Computed values

LDA run on Ca₂VN₃ (Cmc2₁) finished: computed largest eigenvalue gap in the neighborhood of the Fermi level = 1.778 eV, computed HOMO-LUMO gap = 1.778 eV
GW (G₀W₀@r2SCAN) run on YScCSe (R3m) finished: computed largest eigenvalue gap in the neighborhood of the Fermi level = 0.680 eV, computed HOMO-LUMO gap = 0.680 eV
PBEsol run on B8 BaO, substitutional lutetium impurity at the barium site (Lu_Ba), 4.17% Lu-doped finished: computed largest eigenvalue gap in the neighborhood of the Fermi level = 2.413 eV, computed HOMO-LUMO gap = 0.000 eV; vs experimental value: undoped BaO (rocksalt, Fm-3m): band gap = 4.0 eV
rMGGAC run on WTe2, sheet finished: computed largest eigenvalue gap in the neighborhood of the Fermi level = 1.268 eV, computed HOMO-LUMO gap = 1.268 eV